At the r2SCAN+rVV10 level, Bi1 Sb3 Te6 (space group R3m) shows a theoretical density of 6.62 g/cm³, a signed distance to the hull of all other phases (positive above) of -4 meV/atom and an E_coh of 2.74 eV atom⁻¹.